{"compound": "layer of adsorbed AlCl on Al-terminated D0₂₃-ZrAl3(110)", "system": "in-plane cell area 1.47 nm²", "method": "rev-vdW-DF2", "remark": "not checked against measurements", "average E_ads at 0.7 adsorbates/nm², negative for exothermic adsorption [eV]": -1.85, "average E_ads at 2.7 adsorbates/nm², negative for exothermic adsorption [eV]": -2.04, "average E_ads at 4.1 adsorbates/nm², negative for exothermic adsorption [eV]": -2.03, "average E_ads at 5.4 adsorbates/nm², negative for exothermic adsorption [eV]": -2.04, "average E_ads at 6.8 adsorbates/nm², negative for exothermic adsorption [eV]": -1.99, "average E_ads at 8.2 adsorbates/nm², negative for exothermic adsorption [eV]": -1.94}
{"compound": "an adlayer of NO on Al-terminated Ni2Al3(10-11)", "system": "1.21 nm² cell", "method": "rev-vdW-DF2", "remark": "not checked against measurements; at best metastable in rev-vdW-DF2; lies above a mixture of thinner and denser layers in rev-vdW-DF2", "average E_ads at 8.3 adsorbates/nm², negative for exothermic adsorption [eV]": -3.66}
{"compound": "NO(ads) on RuAl(110), mixed Al–Ru termination", "system": "in-plane cell area 1.01 nm²", "method": "optB88-vdW//rev-vdW-DF2", "remark": "not checked against measurements", "average E_ads at 1.0 adsorbates/nm², negative for exothermic adsorption [eV]": -2.78, "average E_ads at 3.9 adsorbates/nm², negative for exothermic adsorption [eV]": -2.91, "average E_ads at 5.9 adsorbates/nm², negative for exothermic adsorption [eV]": -2.88, "average E_ads at 7.9 adsorbates/nm², negative for exothermic adsorption [eV]": -2.85, "average E_ads at 8.9 adsorbates/nm², negative for exothermic adsorption [eV]": -2.62, "average E_ads at 11.8 adsorbates/nm², negative for exothermic adsorption [eV]": -2.16}
{"compound": "NO(ads) on Ti5Si3(0001), mixed Si–Ti termination", "system": "in-plane cell area 1.44 nm²", "method": "optB88-vdW//rev-vdW-DF2", "remark": "not checked against measurements; the surface itself rearranges; at best metastable in rev-vdW-DF2; the program warned about an electronic state", "average E_ads at 8.3 adsorbates/nm², negative for exothermic adsorption [eV]": -2.86}
{"compound": "an adlayer of tmeda on Al-terminated NiAl(100)", "system": "1.49 nm² cell, tmeda: tetramethylethylenediamine", "method": "optB88-vdW//rev-vdW-DF2", "remark": "not checked against measurements", "average E_ads at 0.7 adsorbates/nm², negative for exothermic adsorption [eV]": -1.89, "average E_ads at 1.3 adsorbates/nm², negative for exothermic adsorption [eV]": -1.76, "average E_ads at 2.7 adsorbates/nm², negative for exothermic adsorption [eV]": -1.36}
{"compound": "CO adlayer on the Rh(100) surface", "system": "in-plane cell area 1.16 nm²", "method": "optB88-vdW//rev-vdW-DF2", "remark": "a forced packing, past saturation; lies above a mixture of thinner and denser layers in rev-vdW-DF2", "average E_ads at 14.6 adsorbates/nm², negative for exothermic adsorption [eV]": -1.51}
{"compound": "COD overlayer on Ir(100)", "system": "1.86 nm² cell, cod: 1,5-cyclooctadiene", "method": "optB88-vdW//rev-vdW-DF2", "remark": "not checked against measurements; a forced packing, past saturation", "average E_ads at 3.8 adsorbates/nm², negative for exothermic adsorption [eV]": -1.51, "average E_ads at 4.3 adsorbates/nm², negative for exothermic adsorption [eV]": -0.78}